Task: estimate the transition-state theory on HSE06-D3(BJ)//r²SCAN+rVV10 result for the reaction O-H* + Mn(iPr-amd)2 → O-Mn(iPr-amd)* + HiPr-amd (first ligand exchange; iPr-amd = N,N'-diisopropylacetamidinato) on α-cristobalite SiO<sub>2</sub>(101) with 4.9 Q3 silanols (single Si-OH) per nm² (A = 1.63 nm² per surface cell) (remark: r2SCAN+rVV10 missed its lab check on barriers; a lower path may exist; a second program differs on some of this step's energies; the products lie above the transition state).
Answer: log10 of the surface reaction rate constant in s⁻¹, starting from the adsorbed state, at 100 °C 12.0

Task: estimate the transition-state theory on RPBE//r²SCAN+rVV10 result for the etch step (*N)2(*NH)SiF + HCl(g) + NH3(g) → (*N)2SiClF···*NH2 + NH3(g) (HCl adding across the Si-N back bond (to *NH), with NH3 as the proton's relay) on β-Si3N4(0001) with 6.0 NH2 and 6.0 NH per nm² (1.50 nm² cell) (remark: r2SCAN+rVV10 missed its lab check on barriers; a higher saddle may lie on the way; a proton is already shared or passed in the adsorbed state; the saddle covers only a later part of the step).
Answer: log10 k (k in s⁻¹, reaction from the adsorbed state, 25 °C) -39.6, log10 k (k in s⁻¹, reaction from the adsorbed state, 250 °C) -17.2 and log10 k (k in s⁻¹, reaction from the adsorbed state, 600 °C) -5.3